First-principles data

r2SCAN+D4 gives Cu2HfI6 (P2_1/c, monoclinic) a net moment of 0.00 μB/atom. r2SCANh predicts that Cu24As7PoS31Br (Cm, monoclinic) has an energy of formation of -0.30 eV/atom. r2SCAN gives WMoO6 (P2_1/c, monoclinic) a bulk modulus of 38 GPa. HSE06 predicts that CaSO3 (P-3) has a theoretical least direct gap of 4.30 eV. r2SCAN predicts that LaNiGa2 (Cmcm) has a density of 7.09 g/cm³, an energy above competing phases of 8 meV/atom, a cohesive energy of 4.23 eV/atom and a states at Fermi level of 0.76 per eV per atom. r2SCAN gives MgZnAs4 (F222, orthorhombic) a binding energy of a hydrogen-like acceptor of 21.0 meV, an orbital radius of a hydrogen-like acceptor of 22.5 Å, a binding energy of a hydrogen-like donor of 10.3 meV, an orbital radius of a hydrogen-like donor of 46.8 Å and a static permittivity that screens a point charge of 14.9. PBEsol gives Sr2Pt6Sn (Fm-3m) a volume of 20.2 Å³/atom. r2SCAN predicts that the Ca3Sc4O9 (2-1-19) surface (R3, rhombohedral) has a surface energy of 1.39 J/m2. r2SCAN predicts that Gd12Al17Si3O45N3 (P1, triclinic) has a shear modulus of 110 GPa and a Young's modulus of 275 GPa. r2SCAN predicts that Cu2GeO3 (Cc, monoclinic) has a shear modulus of 24 GPa and a Young's modulus of 65 GPa. HSE06 predicts that CsPrO2 (P6_3/mmc, hexagonal) (remark: 4f levels left out) has a theoretical least direct gap of 4.29 eV and a theoretical band gap with spin-orbit coupling of 4.20 eV. r2SCAN gives LaSc8Ge2S8 (P2/m, monoclinic) an energy of formation of -1.94 eV/atom. r2SCAN predicts that CoZn (I41/amd) has a volume of 12.1 Å³/atom. r2SCAN+U+rVV10 predicts that CuPdSi2O6 (Pmna, orthorhombic) has a theoretical least direct gap of 1.60 eV. r2SCAN+rVV10 predicts that BaAl2Se4 (I-4, tetragonal) has an energy of formation of -1.45 eV/atom. r2SCAN predicts that LaNb8O14 (Pbam, orthorhombic) has a shear modulus of 106 GPa and a Young's modulus of 271 GPa.